Calculations on acid hydrolysis of the Hf–N bond by aqueous H$_{3}$O⁺ in the HfF$_{3}$-NHHf(OH)$_{3}$ cluster model of an oxidized hafnium nitride surface (3 extra explicit H2O, [etchant] = 1 M, hydrolysis pathway) with ωB97M-V/C-PCM//B3LYP-D4 (remark: this method missed its lab check; the metal has fewer neighbors than in many solids, so may react far more easily than its film; the metal may hold too few waters; ωB97M-V's barriers on metals are below measured ones; forms with a further bridge, which can be much lower, were left out) yield a Gibbs free energy of activation ΔG‡ at 25 °C for the greatest climb from the reactants or any previously reached minimum of 83.6 kJ mol⁻¹ and a log₁₀(k$_{TST}$/s⁻¹) per bond (25 °C, [etchant] = 1 M) of -1.8. Calculations on the aqueous oxidation of the Ge-H bond of GeH(SiH$_{3}$)$_{2}$-H (a SiGe cluster model) by H$_{2}$O$_{2}$ with NH$_{3}$ (microsolvated by 3 additional waters, 1 M etchant with its components preassociated, oxidation in a single step) with ωB97M-V/SMD//B3LYP-D4 (remark: this method missed its lab check; B3LYP-D4 and ωB97M-V disagree, so the saddle may be misplaced; probably too high, as this functional overestimates saddles with a long O-O bond; ωB97M-V's barriers for Ge and SiGe are far above those from measured etch rates) yield a Gibbs free energy of activation ΔG‡ at 25 °C for the greatest climb from the reactants or any previously reached minimum of 153.9 kJ mol⁻¹ and a log10(k$_{Eyring}$/s⁻¹) per bond at 25 °C with 1 mol/L pre-associated etchant of -14.2. Calculations on the aqueous cleavage of the W-O bond of WO2(OH)-OWO2OH (a cluster model of WO3) by water (no further explicit waters, etchant at 1 mol/L, hydrolysis) with ωB97M-V/SMD//B3LYP-D4 (remark: this method missed its lab check; the metal has fewer neighbors than in many solids, so may react far more easily than its film; the metal may hold too few waters; ωB97M-V's barriers on metals are below measured ones; forms with a further bridge, which can be much lower, were left out) yield a Gibbs free energy of activation ΔG‡ at 25 °C for the greatest climb from the reactants or any previously reached minimum of 25.5 kJ mol⁻¹ and a log10 of the reaction rate per bond in 1/s from the Eyring equation for pure water at 25 °C of 8.3. Calculations on the Mo-O bond-breaking step in wet etching of MoO$_{3}$ (modeled by the MoO$_{2}$(OH)-OMoO$_{2}$OH cluster) by liquid water (microsolvated by 4 additional waters, hydrolysis in pure water) with r2SCAN-D4/SMD//B3LYP-D4 (remark: this method missed its lab check; the metal has fewer neighbors than in many solids, so may react far more easily than its film; the metal may hold too few waters; ωB97M-V's barriers on metals are below measured ones; forms with a further bridge, which can be much lower, were left out) yield a Gibbs free energy of activation ΔG‡ at 25 °C for the greatest climb from the reactants or any previously reached minimum of 16.8 kJ mol⁻¹ and a log10 of the reaction rate per bond in 1/s from the Eyring equation for pure water at 25 °C of 9.9. With ωB97M-V/SMD//B3LYP-D4, we obtain for the aqueous cleavage of the Ge-O bond of Ge(OH)3-OH by water (3 further explicit waters, in pure water, an alternative to the lowest path found, associative path) (remark: this method missed its lab check) a Gibbs free energy of activation ΔG‡ at 25 °C for the greatest climb from the reactants or any previously reached minimum of 62.9 kJ mol⁻¹. With ωB97M-V/C-PCM//B3LYP-D4, we obtain for the aqueous oxidation of the Si-Sb bond of SiH2(OH)-SbH2 (a cluster model of antimony-doped silicon) by H2O2 with F⁻ (3 extra explicit H2O, preassociated etchant at 1 mol/L, multistep oxidation) (remark: this method missed its lab check) a Gibbs free energy of activation ΔG‡ at 25 °C for the greatest climb from the reactants or any previously reached minimum of 58.3 kJ mol⁻¹ and a log10(k$_{Eyring}$/s⁻¹) per bond at 25 °C with 1 mol/L pre-associated etchant of 2.6. With ωB97M-V/C-PCM//B3LYP-D4, we obtain for NH$_{3}$-promoted hydrolytic Ge-H bond rupture in the GeH(SiH$_{3}$)$_{2}$-H cluster of SiGe in water (reactants plus 3 explicit H2O, etchant conc. 1 M, direct non-adduct route) (remark: this method missed its lab check; ωB97M-V's barriers for Ge and SiGe are far above those from measured etch rates) a Gibbs free energy of activation ΔG‡ at 25 °C for the greatest climb from the reactants or any previously reached minimum of 150.6 kJ mol⁻¹ and a log₁₀(k$_{TST}$/s⁻¹) per bond (25 °C, [etchant] = 1 M) of -13.6. With DLPNO-CCSD(T)/CBS//B3LYP-D4 plus ωB97M-V/SMD solvation, we obtain for acid hydrolysis of the Ge–O bond in Ge(OH)$_{3}$-OSiH$_{3}$ (a cluster model of SiGe oxide) with aqueous H$_{3}$O⁺ (1 explicit waters beyond the reactants, c(etchant) = 1 mol/L, associative) (remark: this method missed its lab check; with so few waters the barrier may be far off) a Gibbs free energy of activation ΔG‡ at 25 °C for the greatest climb from the reactants or any previously reached minimum of 65.0 kJ mol⁻¹ and a log₁₀(k$_{TST}$/s⁻¹) per bond (25 °C, [etchant] = 1 M) of 1.4. Calculations on Si-Ge bond oxidation in an aqueous medium with H$_{2}$O$_{2}$ as the oxidizing agent (SiGe represented by a SiH$_{2}$(GeH$_{3}$)-GeH$_{3}$ cluster) (microsolvated with 1 extra H2O, 1 mol·L⁻¹ etchant, oxidation in a single step) with ωB97M-V/C-PCM//B3LYP-D4 (remark: this method missed its lab check; ωB97M-V's barriers for Ge and SiGe are far above those from measured etch rates) yield a Gibbs free energy of activation ΔG‡ at 25 °C for the greatest climb from the reactants or any previously reached minimum of 148.2 kJ mol⁻¹ and a log₁₀(k$_{TST}$/s⁻¹) per bond (25 °C, [etchant] = 1 M) of -13.2. Calculations on H$_{2}$O$_{2}$-mediated Si–O bond scission in the SiO$_{2}$ model cluster Si(OSiH$_{3}$)(OH)$_{2}$-OSiH$_{3}$ in water without cleavage of the etchant's O–O bond (3 added explicit waters, c(etchant) = 1 mol/L, associative path instead of the lowest path located) with PBE0-D3(BJ)/SMD//B3LYP-D4 (remark: this method missed its lab check) yield a Gibbs free energy of activation ΔG‡ at 25 °C for the greatest climb from the reactants or any previously reached minimum of 86.3 kJ mol⁻¹. Calculations on the aqueous cleavage of the Si-Si bond of Si(OH)-Si at a corner of a ten-atom cage cut from silicon and capped with H, as on a (111) face (a cluster model of silicon) by water (helped by H3PO4) (with 3 extra explicit water molecules and 1 M etchant, via an associative route) with LC-ωPBE-D3(BJ)/SMD//B3LYP-D4 (remark: this method missed its lab check) yield a Gibbs free energy of activation ΔG‡ at 25 °C for the greatest climb from the reactants or any previously reached minimum of 119.2 kJ mol⁻¹ and a log₁₀(k$_{TST}$/s⁻¹) per bond (25 °C, [etchant] = 1 M) of -8.1. With ωB97M-V/C-PCM//B3LYP-D4, we obtain for aqueous-phase scission of the silicon–oxygen bond in Si(OSiH$_{3}$)(OH)$_{2}$-OSiH$_{3}$ (a molecular model for SiO$_{2}$) by the HF$_{2}$⁻ ion (with 2 extra explicit water molecules and 1 M etchant, via an associative route) (remark: this method missed its lab check) a Gibbs free energy of activation ΔG‡ at 25 °C for the greatest climb from the reactants or any previously reached minimum of 44.0 kJ mol⁻¹ and a log₁₀(k$_{TST}$/s⁻¹) per bond (25 °C, [etchant] = 1 M) of 5.1.